First-principles data

crystal & symmetry & theory & total energy with respect to the I4mm configuration with 57% unlike-atom pairs [meV/atom] \\
\hline
Hf4O4TeS3 & Amm2 & rev-vdW-DF2 & 1.320 \\